Computed values

| Compound | System | Method | Remark | Defect level (+2/+1) above E_V of 4H-SiC [eV] |
|---|---|---|---|---|
| interstitial carbon near the interfaces of SiO2 on the polar basal faces of 4H-SiC | 0.6 Å into the amorphous SiO2 from interface 2, the C face, (000-1), of 4H-SiC against SiO2, bonded to 1 C + 2 O at charge +2, bonded to 1 C + 1 H + 1 O + 1 Si at charge -2 | DFT-r2SCAN | one site in one model; a metastable level in HSE06; includes a wider rearrangement of the stack; the same calculation in HSE06 missed its lab check | 0.03 |